DFT results

1. rhombohedral Au<sub>2</sub>SeW [R-3m]: rVV10 (remark: doubtful: it includes the strain energy of another functional's geometry) formation enthalpy 0.8 eV per atom
2. monoclinic K<sub>4</sub>NiPtSe<sub>4</sub> [Cm]: r2SCAN (remark: doubtful: it includes the strain energy of another functional's geometry) formation enthalpy -1.0 eV per atom
3. Ta2GaC [R-3m]: r2SCAN formation enthalpy -0.5 eV per atom
4. cubic AgCl<sub>6</sub>Cs<sub>2</sub>Rh [Fm-3m]: r2SCAN formation enthalpy -1.4 eV per atom
5. rhombohedral AgCaCl<sub>6</sub> [R-3m]: SevenNet-0 (machine-learned potential) formation enthalpy -1.0 eV per atom
6. tetragonal ordered HfSi<sub>0.5</sub>Ge<sub>0.5</sub>O<sub>4</sub> [I-4m2]: SCAN+rVV10 formation enthalpy -3.2 eV per atom
7. Li3CuI4 [Amm2]: r2SCAN formation enthalpy -1.2 eV per atom
8. orthorhombic CoIrTa [Pmma]: PBEsol formation enthalpy -0.4 eV per atom
9. tetragonal NiGe (nickel germanide) [I4/mmm]: PBEsol formation enthalpy -0.2 eV per atom
10. hexagonal Al<sub>3</sub>GaPd<sub>2</sub>Sc<sub>3</sub> [P-6]: r2SCAN+SOC formation enthalpy -0.9 eV per atom
11. tetragonal Hf<sub>2</sub>O<sub>8</sub>SnZr [P-42m]: PBEsol formation enthalpy -3.1 eV per atom
12. monoclinic N<sub>2</sub>RuZr [C2/m]: PBEsol formation enthalpy -0.9 eV per atom